First-principles data

Task: estimate the TASK result for a Si vacancy near the amorphous SiO2/amorphous InGaZnO4 interface (d_int = 1.8 Å (in a-SiO2, from interface #1)) (remark: one site in one model; a metastable level in HSE06; includes a wider rearrangement of the stack; an unsure charge correction; the same calculation in HSE06 missed its lab check).
Answer: ε(-1/-2) − E_VBM, a-InGaZnO4 1.09 eV